Calculated properties

| formula | case | theory | remark | result |
|---|---|---|---|---|
| C dangling bond (backed by three C, a C on a Si site of the top layer) with added OH near the interface of SiO2 on the polar faces of 4H-SiC (model 4) | at a depth of 1.1 Å in 4H-SiC, measured from interface 1 between its Si face (0001) and SiO$_2$ | hybrid DFT (HSE06) | one site in one model; the site was built around H, so may be tight; a lower structure may be missing; not checked against measurements | dissociation energy into the defect plus a free OH radical (positive if bound), charge 0 conserved 3.68 eV; binding energy (positive if bound) relative to a free OH radical (Fermi level at the VBM of 4H-SiC) 2.21 eV; binding energy (positive if bound) relative to a free OH radical (Fermi level at mid-gap of 4H-SiC) 3.68 eV; binding energy (positive if bound) relative to a free OH radical (Fermi level at the CBM of 4H-SiC) 3.68 eV |
| As dangling bond (backed by one Al, one Ga and one In) with added OH near the interface of Al2O3 on As-terminated In0.5Ga0.5As(001) | 0.8 Å from interface 2 on the In$_{0.5}$Ga$_{0.5}$As side, bottom As-terminated In$_{0.5}$Ga$_{0.5}$As(001) surface in contact with Al$_2$O$_3$ | HISS | one site in one model; the site was built around H, so may be tight; a lower structure may be missing; the passivant doesn't stay bonded at the defect; the defect moves or rebonds away from this site; not checked against measurements | dissociation energy into the defect plus a free OH radical (positive if bound), charge -1 conserved 3.55 eV; binding energy (positive if bound) relative to a free OH radical (Fermi level at the CBM of In0.5Ga0.5As) 3.80 eV |